Compound  System  Theory  Remark  Result
In-on-Al substitutional defect near the amorphous Al2O3/amorphous InGa3Zn2O8 heterointerface  a-Al2O3 side, 2.3 Å from interface 2, site with 4 O nearest neighbors  DFT (r2SCAN)  one site in one model; a metastable level in HSE06; the glass itself may hold the carrier; involves a charge at which the stack's own anions bond to each other; the same calculation in HSE06 missed its lab check  +2/+1 CTL referenced to the VBM of amorphous InGa3Zn2O8 0.34 eV
N-on-O substitutional defect near the amorphous HfO2/amorphous InGa3Zn2O8 heterointerface  distance to interface 1 = 0.6 Å, in a-InGa3Zn2O8, nearest neighbors 1 × Ga, 1 × Hf, 1 × Zn  HISS  one site in one model; a metastable level in HSE06; the glass itself may hold the carrier; includes a wider rearrangement of the stack; not converged with the cell's size; an unsure charge correction; the same calculation in HSE06 missed its lab check  +5/+4 CTL referenced to the VBM of amorphous InGa3Zn2O8 3.14 eV